| compound | symmetry | theory | remark | enthalpy of mixing ΔH_mix from the Amm2 end members Mg2GaSi and Mg2GaGe [meV per atom] |
|---|---|---|---|---|
| Mg6Ga3Si2Ge | C2 | AM05 | doubtful: it includes the strain energy of another functional's geometry | 0.280 |